First-principles data

* tetragonal SrTiO3 (I4/mcm), Mo on Ti's site, charge +1, spin 1/2, about C1 symmetry, nucleus: O with 1 Mo at 1.89 Å, 1 Ti at 2.10 Å and 2 Sr at 2.72 to 2.73 Å, 1.89 Å from the atom with the most spin: HSE06 hybrid DFT (remark: some of the distortion may be the host's own) principal ¹⁷O hyperfine value (smallest in size) -0.17 MHz, principal ¹⁷O hyperfine value (middle in size) 4.15 MHz, principal ¹⁷O hyperfine value (largest in size) 4.25 MHz, core-polarization part of the isotropic ¹⁷O hyperfine coupling -3.00 MHz
* hafnon (HfSiO₄), hafnium-site lanthanum adjacent to hafnium-site lanthanum, charge 0, spin 1, about C1 symmetry, nucleus: O with 1 Si at 1.65 Å and 2 Hf at 2.17 to 2.29 Å, 2.26 Å from the atom with the most spin: HSE06 hybrid DFT (remark: the defect's images may have set the spin's place) principal ¹⁷O hyperfine value (smallest in size) 0.88 MHz, principal ¹⁷O hyperfine value (middle in size) 1.54 MHz, principal ¹⁷O hyperfine value (largest in size) -79.6 MHz, core-polarization part of the isotropic ¹⁷O hyperfine coupling 22.7 MHz
* corundum (Al₂O₃), oxygen-site chlorine adjacent to aluminum-site carbon, charge +1, spin 1/2, about C1 symmetry, nucleus: O with 1 C at 1.41 Å and 3 Al at 1.90 to 2.17 Å, 1.41 Å from the atom with the most spin: HSE06 hybrid DFT principal ¹⁷O hyperfine value (smallest in size) -18.6 MHz, principal ¹⁷O hyperfine value (middle in size) -21.0 MHz, principal ¹⁷O hyperfine value (largest in size) -54.4 MHz, core-polarization part of the isotropic ¹⁷O hyperfine coupling 6.53 MHz
* monoclinic HfO₂, hafnium-site tantalum adjacent to hafnium-site magnesium, charge 0, spin 1/2, about C1 symmetry, nucleus: O with 3 Hf at 2.03 to 2.15 Å, 2.81 Å from the atom with the most spin: HSE06 hybrid DFT (remark: this charge is never the stable one) principal ¹⁷O hyperfine value (smallest in size) 0.05 MHz, principal ¹⁷O hyperfine value (middle in size) -0.29 MHz, principal ¹⁷O hyperfine value (largest in size) -19.9 MHz, core-polarization part of the isotropic ¹⁷O hyperfine coupling 5.42 MHz
* bixbyite In₂O₃, oxygen-site phosphorus, charge +2, spin 1/2, about C1 symmetry, nucleus: O with 1 P at 1.61 Å and 2 In at 2.25 to 2.26 Å, 1.61 Å from the atom with the most spin: HSE06 hybrid DFT (remark: this charge is never the stable one) principal ¹⁷O hyperfine value (smallest in size) 6.96 MHz, principal ¹⁷O hyperfine value (middle in size) 7.70 MHz, principal ¹⁷O hyperfine value (largest in size) -48.1 MHz, core-polarization part of the isotropic ¹⁷O hyperfine coupling 15.2 MHz
* monoclinic ZrO₂ (No. 14), zirconium-site osmium, charge 0, spin 1, about C1 symmetry, nucleus: O with 1 Os at 2.05 Å and 3 Zr at 2.18 to 2.33 Å, 2.05 Å from the atom with the most spin: HSE06 hybrid DFT principal ¹⁷O hyperfine value (smallest in size) 2.32 MHz, principal ¹⁷O hyperfine value (middle in size) -8.38 MHz, principal ¹⁷O hyperfine value (largest in size) -9.95 MHz, core-polarization part of the isotropic ¹⁷O hyperfine coupling 4.17 MHz
* α-quartz SiO₂, silicon-site hafnium adjacent to silicon-site hafnium, charge -1, spin 1/2, about C1 symmetry, nucleus: O with 2 Hf at 1.93 to 1.97 Å, 1.97 Å from the atom with the most spin: HSE06 hybrid DFT principal ¹⁷O hyperfine value (smallest in size) 1.56 MHz, principal ¹⁷O hyperfine value (middle in size) 4.29 MHz, principal ¹⁷O hyperfine value (largest in size) -30.9 MHz, core-polarization part of the isotropic ¹⁷O hyperfine coupling 6.71 MHz
* B1 MgO, magnesium-site vanadium, charge +2, spin 1/2, about D4h symmetry, nucleus: O with 1 V at 1.90 Å and 5 Mg at 2.16 to 2.37 Å, 1.9 Å from the atom with the most spin, mean of 2 alike: HSE06 hybrid DFT principal ¹⁷O hyperfine value (smallest in size) 2.28 MHz, principal ¹⁷O hyperfine value (middle in size) 2.91 MHz, principal ¹⁷O hyperfine value (largest in size) 2.91 MHz, core-polarization part of the isotropic ¹⁷O hyperfine coupling -3.93 MHz
* rutile GeO₂ (No. 136), germanium-site aluminum adjacent to germanium-site aluminum, charge 0, spin 1, about Cs symmetry, nucleus: O with 2 Ge at 1.88 Å and 1 Al at 1.89 Å, 2.65 Å from the atom with the most spin, mean of 2 alike: HSE06 hybrid DFT principal ¹⁷O hyperfine value (smallest in size) 0.59 MHz, principal ¹⁷O hyperfine value (middle in size) -2.11 MHz, principal ¹⁷O hyperfine value (largest in size) -10.9 MHz, core-polarization part of the isotropic ¹⁷O hyperfine coupling 3.65 MHz
* rutile TiO₂, titanium-site cobalt, charge +1, spin 1, about C1 symmetry, nucleus: O with 3 Ti at 1.90 to 2.02 Å, 2.83 Å from the atom with the most spin: HSE06 hybrid DFT (remark: this charge is never the stable one) principal ¹⁷O hyperfine value (smallest in size) -0.04 MHz, principal ¹⁷O hyperfine value (middle in size) 0.13 MHz, principal ¹⁷O hyperfine value (largest in size) -5.20 MHz, core-polarization part of the isotropic ¹⁷O hyperfine coupling 1.32 MHz
* HfZrO4 (Pc), Si on Hf's site next to Ta on Hf's site, polar orthorhombic phase, Hf and Zr in alternate (001) planes, charge 0, spin 1/2, about C1 symmetry, nucleus: O with 1 Ta at 2.10 Å, 2 Zr at 2.15 to 2.20 Å and 1 Hf at 2.26 Å, 2.1 Å from the atom with the most spin: HSE06 hybrid DFT (remark: this charge is never the stable one) principal ¹⁷O hyperfine value (smallest in size) 4.60 MHz, principal ¹⁷O hyperfine value (middle in size) 5.62 MHz, principal ¹⁷O hyperfine value (largest in size) -6.41 MHz, core-polarization part of the isotropic ¹⁷O hyperfine coupling 1.49 MHz
* monoclinic Ga₂O₃, gallium-site magnesium adjacent to gallium-site aluminum, charge +1, spin 1, on the Ga site with 6 O at a mean 2.00 Å and the Ga site with 6 O at a mean 2.00 Å, about C1 symmetry, nucleus: O with 1 Ga at 1.93 Å, 1 Al at 2.00 Å and 1 Mg at 2.16 Å, 3.23 Å from the atom with the most spin: HSE06 hybrid DFT principal ¹⁷O hyperfine value (smallest in size) 37.0 MHz, principal ¹⁷O hyperfine value (middle in size) 37.8 MHz, principal ¹⁷O hyperfine value (largest in size) -154 MHz, core-polarization part of the isotropic ¹⁷O hyperfine coupling 54.1 MHz
* bixbyite Y₂O₃, vacancy on the yttrium sublattice adjacent to yttrium-site zirconium, charge -1, spin 1/2, on the Y site with 6 O at a mean 2.28 Å and the Y site with 6 O at a mean 2.28 Å, about C1 symmetry, nucleus: O with 3 Y at 2.15 to 2.20 Å, 3.19 Å from the atom with the most spin: HSE06 hybrid DFT (remark: this charge is never the stable one) principal ¹⁷O hyperfine value (smallest in size) 0.66 MHz, principal ¹⁷O hyperfine value (middle in size) 0.89 MHz, principal ¹⁷O hyperfine value (largest in size) -11.0 MHz, core-polarization part of the isotropic ¹⁷O hyperfine coupling 3.28 MHz
* zincite (ZnO), zinc-site palladium, charge +1, spin 3/2, about C3v symmetry, nucleus: O with 4 Zn at 1.96 to 1.97 Å, 5.0 Å from the atom with the most spin, mean of 3 alike: HSE06 hybrid DFT principal ¹⁷O hyperfine value (smallest in size) -0.24 MHz, principal ¹⁷O hyperfine value (middle in size) -0.24 MHz, principal ¹⁷O hyperfine value (largest in size) -1.57 MHz, core-polarization part of the isotropic ¹⁷O hyperfine coupling 0.30 MHz
* rutile SnO₂ (No. 136), tin-site ruthenium, charge 0, spin 1, about D2h symmetry, nucleus: O with 1 Ru at 2.01 Å and 2 Sn at 2.07 Å, 2.01 Å from the atom with the most spin, mean of 4 alike: HSE06 hybrid DFT principal ¹⁷O hyperfine value (smallest in size) 2.74 MHz, principal ¹⁷O hyperfine value (middle in size) 4.46 MHz, principal ¹⁷O hyperfine value (largest in size) -13.8 MHz, core-polarization part of the isotropic ¹⁷O hyperfine coupling 3.70 MHz
* Si2N2O (Cmc21), N on O's site next to O on N's site, charge -1, spin 1/2, about C1 symmetry, nucleus: O with 2 Si at 1.61 to 1.63 Å, 1.61 Å from the atom with the most spin: HSE06 hybrid DFT (remark: this charge is never the stable one) principal ¹⁷O hyperfine value (smallest in size) -20.8 MHz, principal ¹⁷O hyperfine value (middle in size) -22.0 MHz, principal ¹⁷O hyperfine value (largest in size) -65.4 MHz, core-polarization part of the isotropic ¹⁷O hyperfine coupling 11.4 MHz